Calculated properties

[DFT-PBEsol] TiO₂ (titania) (space group Pnma), (010) surface plane, 7.5 Å film: surface energy σ = 0.44 J m-2; vs measured: TiO2 (rutile, P42/mnm): mean surface energy 2.2 J/m² (calorimetry)